Calculated properties

Within DFT-PBEsol, GeCu₂O₄ (space group C2/c, No. 15) (+2.4% uniaxial strain along [100], other dimensions held) is found to have a lowest optical phonon at the zone centre (negative if imaginary) of 99.10 cm⁻¹. Within PET-OMAD-S (machine-learned potential), HgZn₃Se₄ (space group P4̄3m, No. 215) is found to have a lowest optical phonon at the zone centre (negative if imaginary) of 39.24 cm⁻¹. Within revM06, LaRhH6 (space group R-3m) is found to have a calculated band gap of 4.42 eV. Within DFT-PBEsol, HgSiF₆ (space group R3̄, No. 148) is found to have an electron effective mass of 0.66 electron masses. Within DFT (r2SCAN), NaSrInF₆ (space group P312, No. 149) (at 2.5 GPa) is found to have a lattice constant a of 5.618 Å, a lattice constant c of 5.007 Å, a density of 4.118 g/cm³, a mean distance to the nearest neighbour of 2.127 Å, a shortest distance from Sr to its first shell of neighbours of 2.405 Å and a longest distance from Sr to its first shell of neighbours of 2.405 Å. Within hybrid DFT (HSE06), TaCuGeSi (space group P4/nmm, No. 129) is found to have a bulk modulus of 168 GPa. Mo₂SnN (space group P6₃/mmc, No. 194) was studied in r²SCAN+SOC, where its formation energy equals -0.02 eV per atom. Within PET-OMat-S (machine-learned potential), GaAlS₃ (space group Cc, No. 9) (+1.5% uniaxial strain along [001]) is found to have a volume of 22.9 Å³ per atom. Within optPBE-vdW, Cs2H6GeO6 (space group R-3) is found to have a bulk modulus of 20 GPa. Within r²SCAN+D3(BJ), MgGeP2O8 (space group C2/m) (-1% uniaxial strain along [001]) is found to have a static dielectric constant of 8.0. Within DFT-PBEsol, Sc₃Al₂GaN₆ (space group P3m1, No. 156) is found to have an electron effective mass of 0.28 electron masses. Zr4C3O (space group Pm-3m) was studied in MACE-MPA-0 (machine-learned potential), where its elastic Debye temperature equals 678.1 K. Sc2B2O4SeS (space group Cm) was studied in DFT-PBEsol, where its static dielectric constant equals 15.2. Zn₃InAlSe₃S₃ (space group P1, No. 1) was studied in optB88-vdW, where its electron effective mass equals 0.18 electron masses. Na₂LiAu₃C₆ (space group R32, No. 155) was studied in hybrid DFT (HSE06), where its elastic constant C33 equals 458.0 GPa, its elastic constant C44 equals 2.52 GPa, its highest zone-centre vibration of the computed cell equals 2070 cm⁻¹ and its Poisson's ratio (Hill average) equals 0.294. MgYPdAu (space group F4̄3m, No. 216) was studied in DFT (LDA), where its density of states within about 0.2 eV of the Fermi level equals 0.583 states/eV per atom and its mean Fermi velocity equals 6.642 10⁵ m/s.